Calculated properties

Task: estimate the r2SCAN result for Cr9C7N2 [#187].
Answer: bulk resistivity times mean free path, ρ0λ 17.2 10⁻¹⁶ Ω m², ρ × λ (best axis) 16.7 10⁻¹⁶ Ω m², highest ρλ among the transport axes 17.4 10⁻¹⁶ Ω m² and current spin polarization (I_maj − I_min)/(I_maj + I_min) 0.00 %

Task: estimate the r2SCAN+rVV10 result for Li6Cd5SnSb4 [#82].
Answer: static εr 23.1

Task: estimate the r2SCAN result for LaCuW2O8 [#2].
Answer: ρ 7.10 g/cm3, energy relative to competing phases 13 meV per atom and atomization energy per atom 6.34 eV atom⁻¹

Experiment gives GaAs (F-43m) a thermal conductivity of 46 W/(m K) (typical value).
Q: What does Boltzmann equation in PBEsol give for cubic GaAs (temperature: 300)?
A: The directionally averaged lattice thermal conductivity κl at 300 K from the phonon BTE with PBEsol force constants is 38.06 W/m·K, the phonon thermal conductivity κph in the direction where it is lowest, from the Boltzmann equation with the PBEsol functional at 300 K is 38.06 W/m·K, the ratio of highest to lowest directional lattice thermal conductivity at 300 K from the Boltzmann transport equation with PBEsol is 1.00, the mean relative phonon linewidth at 300 K (BTE, PBEsol) is 0.67 % and the κC/(κP + κC) at T = 300 K (PBEsol phonon BTE) is 0.38 %.

Q: What does r2SCAN give for W4Re2C5 [P63/mmc] (no spin)?
A: The ρ is 16.44 g/cm3, the atomization energy per atom is 7.87 eV atom⁻¹ and the D(EF) is 0.198 per eV per atom.

Task: estimate the HSE06, with r2SCAN's spin-orbit correction result for hexagonal CdSe (wavelength: 630, thickness: 500, diameter: 5, bias: 0, gap: HSE06, bands: semilocal).
Answer: calculated energy gap of the photodiode's absorbing layer 1.42 eV

Task: estimate the anisotropic Eliashberg theory in r2SCAN result for Co3BeSi4 [#166].
Answer: anisotropic Migdal–Eliashberg critical temperature Tc calculated with r²SCAN 0.6 K

Q: What does r2SCAN give for a Pd3Pb2Sb(21-30) slab [#194]?
A: The workfunction is 4.38 eV.

Task: estimate the r2SCAN+rVV10 result for Zn2SnAs2I2 [P-4m2].
Answer: ρ 5.22 g/cm3, energy relative to competing phases 1 meV per atom and atomization energy per atom 2.70 eV atom⁻¹

Task: estimate the a learned potential, Reuss's bound at 300 K, on a structure that the potential relaxed and DFT didn't result for La4NiGa6Al6 [#229].
Answer: Reuss bulk modulus at 300 K from a machine-learning interatomic potential 72.5 GPa

Task: estimate the HSE06 result for Ag(C3H4N2)2(BF4) [P-1].
Answer: calculated electronic band gap 4.83 eV

Q: What does r2SCAN, from the optical spectrum give for PtAu2Al6 [Immm]?
A: The plasma frequency of the Drude term is 7.61 eV.

Task: estimate the r2SCAN result for TaON [#14].
Answer: B0 221 GPa

Q: What does PBEsol give for TiV2B6 [#65]?
A: The E_form is -0.90 eV atom⁻¹.

Q: What does r2SCAN+U give for AgCuO2 [#10]?
A: The largest site-resolved magnetic moment is 0.58 μ_B, the spontaneous magnetization is 0.00 T, the modulus of the electron spin polarization P(EF) is 0.00 % and the ferromagnetic stabilization energy relative to the lowest competing magnetic order is -13 meV per magnetic atom.

Q: What does r2SCAN give for Y4Mg3Ag10 [#64]?
A: The B0 is 78 GPa.